Calculated properties

| formula | symmetry | case | functional | remark | result |
|---|---|---|---|---|---|
| α-molybdenum monoboride | - | ε_biax = +1.6% in the (100) plane, all other strains zero | HSE06 | - | density of states N(E) averaged over approximately E_F ± 0.2 eV 0.268 states/eV per atom; strain energy E_s 12.81 meV atom⁻¹; ⟨σ_∥⟩ (tension positive) 12.20 GPa |
| orthorhombic HfNb2Mo3 | Cmmm | lattice parameters set to TiNb2Mo3 values | HSE06 | - | calculated energy gap 0.00 eV |
| Cd2AgZn | P4mm | - | PET-MAD-S 1.6 (machine-learned potential) | doubtful: it relaxed to a cell whose proportions differ from the given one's by over 8% | formation energy per atom -0.01 eV per atom |
| monoclinic MgB2SeS3 | Cm | under biaxial strain of +1.5% in the (100) plane | PBEsol | - | min. optical phonon freq. at Γ (imag. as negative) 66.52 cm-1 |
| rhombohedral ZnSc4P4S | R3m | - | HSE06 | - | formation energy per atom -1.11 eV per atom |
| Ga2AlInAs3Sb | Cm | +1% biaxial strain in the (100) plane | HSE06 | - | calculated energy gap 0.83 eV |
| rhombohedral Zn2TiGeO6 | R3 | - | optB88-vdW | - | volume 10.2 Å³ per atom |
| tetragonal Li2ScGaS4 | I-4 | - | AM05 | doubtful: it includes the strain energy of another functional's geometry | formation energy per atom -1.24 eV per atom |